Computed values

- dissociation of adsorbed Ti(NH2)I into adsorbed Ti(NH)I and H on the N/Ti-terminated TiN(100) surface: harmonic transition-state theory on r2SCAN+rVV10//rev-vdW-DF2 (remark: the same calculation in rev-vdW-DF2 missed its lab check on barriers; the barrier may be too low, as DFT didn't follow the whole path) log10(kf/s⁻¹) at 200 °C 5.3, log10(kf/s⁻¹) at 300 °C 6.7, log10(kf/s⁻¹) at 400 °C 7.6, log10(k_rev/s⁻¹) at 300 °C, per site at unit coverages 9.2
- Bi adatom defect on a suspended 1T-SnSe2 monolayer: r2SCAN+rVV10 (remark: depends on the cell's size; not checked against measurements) binding energy of the free neutral atom to the sheet (positive if bound) 1.72 eV
- dissociation of SbOCl2 into SbOCl and Cl in the gas phase: r2SCAN-D4//ωB97X-D3(BJ) (remark: not checked against measurements) BDE(0 K) 1.89 eV
- surface reaction CN(ads) → C(ads) + N(ads) on Ru(0001) with CN preadsorbed at a coverage of 3.9 nm⁻², supercell area of 1.02 nm²: RPBE//rev-vdW-DF2 Ea from the adsorbed reactant 1.66 eV, activation barrier for the back reaction starting from separately adsorbed products 1.96 eV, change in transition-state energy from the clean surface, with both energies relative to the gas 0.74 eV
- a-InGaO (In:Ga = 1:5), O atom (bonded to 3 Ga; 2.65 Å from the defect) at an O vacancy (charge 0; the missing O was bonded to 3 Ga; nearest metals Ga at 1.5 Å, Ga at 1.8 Å, Ga at 2.1 Å, Ga at 3.2 Å and Ga at 3.5 Å): r2SCAN meta-GGA (remark: such values missed their lab check; a learned potential made the glass) nuclear quadrupole coupling constant C_Q of ¹⁷O 6.69 MHz, EFG asymmetry parameter η 0.58
- reaction TiI4* + SiCl3* → TiI3* + SiCl3I* on Si-terminated TiSi(210) (axes b < c < a): optB88-vdW//rev-vdW-DF2 (remark: this method puts whole depositions too far uphill) reaction energy E_rxn, non-interacting separate adsorbates 1.50 eV
- rhombohedral yttrium oxyfluoride, substitutional silicon on the oxygen site: r2SCAN with HSE06 band edges (remark: an unsure finite-size correction; the host's gap may be too narrow) (6+/2+) thermodynamic transition level above the valence band edge 3.82 eV, (6+/2+) thermodynamic transition level below the conduction band edge 2.82 eV
- molybdenum cluster (n = 6) on a bare theta-phase TaN(0001) substrate with an tantalum-terminated surface, most favorable adsorption geometry found, cluster unreacted with the surface: r2SCAN+rVV10 (remark: this method missed its lab check; a larger cell may hold a lower, longer shape; the program warned about an electronic state; the slab's magnetism may be an artefact) Eb = [n E_adatom/slab − E_cluster/slab − (n − 1) E_slab]/n 0.41 eV, detachment energy of one atom to an isolated adatom 0.54 eV, energy per atom relative to the bulk metal 0.60 eV, average energy per atom needed to remove all atoms of the cluster from the surface to vacuum as free atoms 5.39 eV, dissociation energy into adsorbed 4-atom and 2-atom clusters 0.03 eV, dissociation energy into adsorbed 3-atom and 3-atom clusters 0.44 eV
- IrHCl2⁻ formation by electron attachment to gas-phase IrHCl3 with loss of a neutral chlorine atom: r2SCAN-D4//ωB97X-D3(BJ) (remark: not checked against measurements) thermochemical threshold Eth(0 K) -0.14 eV
- saddle point for the gas-phase Pt(CH2CHCH2)2 + Zn(C2H5)2 → Pt(CH2CHCH2)(C2H5) + Zn(CH2CHCH2)(C2H5) ligand-exchange reaction, reaction path with spin multiplicity 1: ωB97X-D3(BJ) breaking platinum–carbon bond distance 2.16 Å, MBO of the breaking Pt–C bond 1.42, breaking zinc–carbon bond distance 2.12 Å, MBO of the breaking Zn–C bond 0.67, length of the forming Pt–C bond 2.46 Å, Mayer's bond order for the nascent platinum-carbon bond 0.25
- α-cristobalite SiO2(101) slab bearing 4.9 single silanols (≡Si-OH) per square nanometer of surface, band of the bend of OH bonded to Si (one mode per cell) at the reacting site after the step O-H* + GaMe3 → O-GaMe2* + CH4, 1.6 nm² surface cell: rev-vdW-DF2 (remark: such values missed their lab check in r2SCAN+rVV10; the product may have lower forms) harmonic wavenumber 1020 cm^-1
- otherwise H-covered Si(001)-2×1, band of the Ge-H stretch of GeH bonded to Ge and two Si (2 modes per cell) at the reacting site after the step Cl* + H* → HCl(g) (with one atom from each of two neighbouring top atoms that aren't dimerised (GeH-Cl and GeH-H); each site atom also has an outer H), 2.4 nm² cell: DFT (PBEsol) (remark: not checked against measurements; the product may have lower forms; rough, from few k-points) IIR per cell (in-plane, x + y) 76 km/mol
- the gas-phase ion-pair formation e⁻ + SiF2(OtBu) → SiF(OtBu)⁺ + F⁻ + e⁻: ωB97M-V//ωB97X-D3(BJ) (remark: not checked against measurements) thermochemical threshold Eth(0 K) 10.11 eV
- monoclinic hafnia (space group P21/c), substitutional molybdenum on the hafnium site, charge state +2, free-carrier scattering neglected, defect concentration 1 × 10²⁰ cm⁻³, directionally averaged: HSE06 (partly with r2SCAN force constants) + T-matrix and Boltzmann transport (remark: the same calculation in r2SCAN missed its lab check on dopants that give free carriers; the host's anharmonic force constants fit less well than usual) κ_lat at 300 K with the defects modeled as pure mass disorder 12.6 W/(m K)
- reaction CO2(a) → CO(a) + O(a) on RhSi(011) in the MnP structure with Si termination (axes b < a < c): r2SCAN+rVV10//rev-vdW-DF2 (remark: not checked against measurements) reaction energy E_rxn, non-interacting separate adsorbates 0.52 eV
- amorphous InGaZnO_x (In/Ga/Zn molar ratio 10/1/1), O atom (bonded to 4 In; 2.27 Å from the defect) at interstitial H (charge -1; as a hydroxyl; nearest metals In at 2.4 Å, In at 2.5 Å, In at 2.5 Å, In at 2.6 Å and In at 3.1 Å): HSE06 on r2SCAN geometries (remark: such values missed their lab check; a learned potential made the glass; it may ionize in a larger cell; metals trap two of the electrons, and in HSE06 such forms are almost never as stable as charge +1; includes a lasting rearrangement of the glass) nuclear quadrupole coupling constant C_Q of ¹⁷O 2.30 MHz